Calculated properties

Calculations on orthorhombic YbMnGe (Pnma, #62) with r²SCAN yield a magnetic moment of 0.00 μB/atom.
With r²SCAN, we obtain for ZrMoCr (Imma) a magnetic moment of 0.00 μB/atom.
Calculations on orthorhombic Co6Al5Si (Cmmm, #65) with r²SCAN yield a magnetic moment of 0.00 μB/atom.
Calculations on TiV2Al (F-43m) with r²SCAN yield a magnetic moment of 0.03 μB/atom.
Calculations on Sc12MgCo6 (Im-3) with r²SCAN yield a magnetic moment of 0.02 μB/atom.
Calculations on hexagonal LaCo6Si4 (P-6m2, #187) with r²SCAN yield a magnetic moment of 0.00 μB/atom.
Calculations on Co2NiInC (P4/mmm) with r²SCAN yield a magnetic moment of 0.00 μB/atom.
Calculations on V4CrIr (Cmmm) with r²SCAN yield a magnetic moment of 0.00 μB/atom.
With r²SCAN, we obtain for PuNi2GeH (Cmcm) a magnetic moment of 0.00 μB/atom.
With r²SCAN, we obtain for cubic Ti6PdZn (Pm-3, #200) a magnetic moment of 0.00 μB/atom.
With r²SCAN+U, we obtain for trigonal Tl3NiMn2F9 (P-3m1, #164) a magnetic moment of 0.00 μB/atom.
With r²SCAN, we obtain for orthorhombic Ce3PbSn6 (Cmmm, #65) a magnetic moment of 0.00 μB/atom.